Simulation summary

Rh2CoAl in Fm-3m by DFT-PBEsol (remark: without LO-TO splitting) => maximum zone-center phonon frequency (no LO-TO splitting) 315 cm^-1